Computed values

formula  space group  method  remark  energy of mixing ΔE_mix (reference states: La2CuO4 and Ce2CuO4, both in space group I4/mmm) [meV/atom]
LaCeCuO4  Cmcm  r2SCAN meta-GGA  doubtful: it includes the strain energy of another functional's geometry  -33.87